Simulation summary

orthorhombic NiSbO2 [C2221], ε = +3% along [100], all other strain components zero by PBEsol → lowest Γ-point phonon frequency excluding acoustic modes (imaginary reported as negative) 47.89 1/cm
stannite-type Cu2HgGeTe4 by PET-OMAD-S (machine-learned potential) → lowest Γ-point phonon frequency excluding acoustic modes (imaginary reported as negative) 31.79 1/cm
ZnGeN2 [I-42d] by PET-OMat-S (machine-learned potential) → lowest Γ-point phonon frequency excluding acoustic modes (imaginary reported as negative) 162.1 1/cm
tetragonal Cs2PbCl2At2 [I4/mmm] by r2SCAN → lowest Γ-point phonon frequency excluding acoustic modes (imaginary reported as negative) 21.74 1/cm, relative permittivity ε_r (electronic contribution, averaged over directions) 3.667, polarization-averaged long-wavelength refractive index 1.915
Cu2CdCl4 [P-42m] by GFN1-xTB (tight binding) → lowest Γ-point phonon frequency excluding acoustic modes (imaginary reported as negative) 47.77 1/cm
tetragonal MgSnN2 [I-42d] by PET-OMat-S (machine-learned potential) → lowest Γ-point phonon frequency excluding acoustic modes (imaginary reported as negative) 161.5 1/cm
orthorhombic HfPb2GeO8 [Pmmm] by r2SCAN → lowest Γ-point phonon frequency excluding acoustic modes (imaginary reported as negative) 53.05 1/cm, direction-averaged lattice contribution to the thermal conductivity at 300 K 8.246 W/m-K, mean κ_lat of the monoisotopic crystal at T = 300 K 8.271 W/m-K
cubic MgY3O [Pm-3m] by HSE06 → lowest Γ-point phonon frequency excluding acoustic modes (imaginary reported as negative) 131.7 1/cm
monoclinic ZnCd2Al3Bi3Se3 [Cm] by SevenNet-0 (machine-learned potential) → lowest Γ-point phonon frequency excluding acoustic modes (imaginary reported as negative) 35.89 1/cm
rhombohedral Mg2CdZn2Se5 [R3m] by PET-OMat-S (machine-learned potential) → lowest Γ-point phonon frequency excluding acoustic modes (imaginary reported as negative) 31.20 1/cm
trigonal TaNb3V2C3 [P3m1] by PET-MAD-S 1.6 (machine-learned potential) → lowest Γ-point phonon frequency excluding acoustic modes (imaginary reported as negative) 32.85 1/cm
YAu5 [P6/mmm] by PBEsol → lowest Γ-point phonon frequency excluding acoustic modes (imaginary reported as negative) -41.69 1/cm